Computed values

Crystal; Space group; Theory; Cell volume per atom [Å3/atom]
HfTi4SiN2; P-6m2; DFT-PBEsol; 13